DFT results

Calculations on Fe_{Al} in 3R-copper aluminum oxide (1/16 substitution) with r2SCAN+rVV10 yield a calculated largest energy gap near the Fermi level of 1.357 eV and a calculated energy separation between the highest filled and lowest empty states of 0.720 eV.

With HSE, we obtain for neutral v_{Sn} (4-fold site) in Nb4Pt5Sn5 (I-4, No. 82) (28-atom supercell) (remark: doubtful: a hybrid seldom loses a moment, so this one has probably kept a false state from its start) a calculated largest energy gap near the Fermi level of 0.448 eV, a calculated energy separation between the highest filled and lowest empty states of 0.000 eV, a total magnetization of the cell of 0.000 μ_B and a largest atomic spin magnetic moment of 0.000 μ_B.

Calculations on Fr2MnCl4 (I4/mmm, No. 139) with r2SCAN+rVV10 yield a calculated largest energy gap near the Fermi level of 3.741 eV and a calculated energy separation between the highest filled and lowest empty states of 3.741 eV.

With HSE, we obtain for a neutral Cd interstitial in CsScCdCl6 (P312) (27-atom cell) a calculated largest energy gap near the Fermi level of 2.609 eV and a calculated energy separation between the highest filled and lowest empty states of 2.433 eV.